Cs<sub>3</sub>TiF<sub>6</sub> [Immm] / r2SCAN+U / shortest Ti–F distance: 1.97 Å / shortest Cs–F distance: 2.80 Å
TaCuGa<sub>2</sub> [P4/mmm] / DFT (r2SCAN) / shortest Cu–Ga distance: 2.72 Å / shortest Ta–Ga distance: 2.72 Å
WFe<sub>5</sub>Si<sub>4</sub> [P4/mmm] / DFT (r2SCAN) / shortest Fe–Si distance: 2.33 Å / shortest W–Fe distance: 2.63 Å
Ba<sub>3</sub>CaZn<sub>4</sub> [P4/mmm] / DFT (r2SCAN) / nearest-neighbour spacing d(Zn–Zn): 2.93 Å / shortest Ca–Zn distance: 3.18 Å / shortest Ba–Zn distance: 3.48 Å
Cs<sub>2</sub>IrH<sub>4</sub>F<sub>10</sub> [P2<sub>1</sub>/c] / DFT (r2SCAN) / shortest H–F distance: 0.96 Å / shortest Ir–F distance: 1.92 Å / shortest Cs–F distance: 3.09 Å
La4AgIn [P21/m] / DFT (r2SCAN) / shortest La–Ag distance: 2.96 Å / shortest La–In distance: 3.34 Å
CsRb<sub>2</sub>KCl<sub>4</sub> [P2/m] / r2SCAN+rVV10 / shortest Rb–Cl distance: 3.22 Å / shortest K–Cl distance: 3.23 Å / shortest Cs–Cl distance: 3.36 Å
La5CoAu2 [Pbam] / DFT (r2SCAN) / shortest La–Co distance: 2.64 Å / shortest La–Au distance: 3.09 Å
ZrNiRhIn [F-43m] / DFT (r2SCAN) / shortest Ni–In distance: 2.77 Å / shortest Zr–Ni distance: 2.77 Å / shortest Zr–Rh distance: 2.77 Å
monoclinic Li3Se6Sm2Tm [C2/m] / DFT (r2SCAN) / shortest Li–Se distance: 2.81 Å / shortest Tm–Se distance: 2.83 Å / shortest Sm–Se distance: 2.90 Å
Ti8GeBi2 [C2/m] / DFT (r2SCAN) / shortest Ti–Ge distance: 2.66 Å / nearest-neighbour spacing d(Ti–Ti): 2.69 Å / shortest Ti–Bi distance: 2.84 Å
Ba<sub>5</sub>Sr [Cmmm] / DFT (r2SCAN) / nearest-neighbour spacing d(Ba–Ba): 4.30 Å / shortest Ba–Sr distance: 4.37 Å
Ba<sub>2</sub>La<sub>4</sub>Sb<sub>3</sub>N<sub>2</sub> [I4/mmm] / r2SCAN+rVV10 / shortest La–N distance: 2.53 Å / shortest Ba–N distance: 2.74 Å / shortest La–Sb distance: 3.35 Å
MgAg<sub>6</sub>Zn<sub>2</sub> [C2/c] / DFT (r2SCAN) / shortest Ag–Zn distance: 2.69 Å / shortest Mg–Ag distance: 2.83 Å
RuBrCl6 [C2/c] / r2SCAN+rVV10 / shortest Ru–Cl distance: 2.26 Å / shortest Br–Cl distance: 2.39 Å
C<sub>14</sub>H<sub>22</sub>O<sub>2</sub> [P2<sub>1</sub>] / r2SCAN+rVV10 / shortest H–O distance: 0.97 Å / shortest C–H distance: 1.09 Å / shortest C–O distance: 1.22 Å / nearest-neighbour spacing d(C–C): 1.50 Å
TlLaSnCl<sub>6</sub> [P-31c] / r2SCAN+rVV10 / shortest La–Cl distance: 2.80 Å / shortest Sn–Cl distance: 2.83 Å / shortest Tl–Cl distance: 3.17 Å
CsTaPS<sub>6</sub> [P2<sub>1</sub>/c] / r2SCAN+rVV10 / shortest P–S distance: 1.98 Å / nearest-neighbour spacing d(S–S): 2.07 Å / shortest Ta–S distance: 2.19 Å / shortest Cs–S distance: 3.45 Å
CsLi<sub>3</sub>Y<sub>2</sub>S<sub>5</sub> [Cmcm] / DFT (r2SCAN) / shortest Li–S distance: 2.38 Å / shortest Y–S distance: 2.68 Å / shortest Cs–S distance: 3.45 Å
triclinic C10H10AuN2S8 [No. 2] / r2SCAN+rVV10 / shortest H–C distance: 1.09 Å / shortest N–C distance: 1.31 Å / nearest-neighbour spacing d(C–C): 1.39 Å / shortest C–S distance: 1.71 Å / shortest Au–S distance: 2.32 Å
Sr<sub>2</sub>MgAg<sub>3</sub> [Fmmm] / DFT (r2SCAN) / shortest Mg–Ag distance: 2.74 Å / shortest Sr–Ag distance: 3.45 Å
BaAuCrTe<sub>3</sub> [P2<sub>1</sub>/m] / r2SCAN+rVV10 / shortest Cr–Te distance: 2.73 Å / shortest Au–Te distance: 2.78 Å / shortest Ba–Te distance: 3.48 Å
PdCrTeO<sub>6</sub> [P4<sub>2</sub>nm] / DFT (r2SCAN) / shortest Te–O distance: 1.94 Å / shortest Cr–O distance: 1.97 Å / shortest Pd–O distance: 2.05 Å
rhombohedral Al2Au4LaMg [R-3m] / DFT (r2SCAN) / shortest Au–Al distance: 2.70 Å / shortest Mg–Au distance: 2.73 Å / shortest La–Au distance: 3.15 Å